First-principles data

According to DFT (LDA), wz-Al0.75Sc0.25N:Mg,Zr with 2.08% Mg and 2.08% Zr as percentages of all cation sites (zero stress, one Al34Sc12ZrMgN48 special quasirandom structure (SQS)) (remark: the same calculation in r2SCAN+rVV10 missed its lab check) has a thickness-mode electromechanical coupling coefficient kt² of 20.0 %.
At the r2SCAN-D4//ωB97X-D3(BJ) level, the gas-phase DEA reaction CHI2 + e⁻ → CI2 + H⁻ (remark: not checked against measurements) shows a thermochemical threshold Eth(0 K) of 3.21 eV.
According to r2SCAN on r2SCAN+rVV10 geometries, a Zr atom (bonded to 3 N and 5 C) of intact adsorbed ZrCp(NMe2)3 on bare RuAl(110) surface (surface coverage 1.00 nm⁻²) has a ground-state QTAIM charge of Zr of 2.12 e, a Zr Bader charge (core-hole state, incl. hole charge) of 1.78 e and a Bader electrons gained by the adsorbate upon core-hole creation (overestimates the charge transfer) of 1.04.
According to RPBE//r2SCAN+rVV10, the etch step (*O)3Si(NH2) + HCl(g) → (*O)3SiCl + NH3(g) (HCl replacing NH2) on hydroxylated (101) face of α-cristobalite (SiO2) bearing 4.9 Q³ silanols per nm² (computational cell spanning 1.63 nm² in the surface plane) (remark: r2SCAN+rVV10 missed its lab check on barriers; a higher saddle may lie on the way; the saddle covers only a later part of the step; the saddle covers only part of the step) has a reverse barrier from the adsorbed products of 0.58 eV.